First-principles data

Q: What does HSE06@PBE give for a (11-20)-oriented surface of trigonal YBiO₃ (P3m1) (film 3.8 angstroms in thickness)?
A: The electron affinity (EA) is 1.78 eV.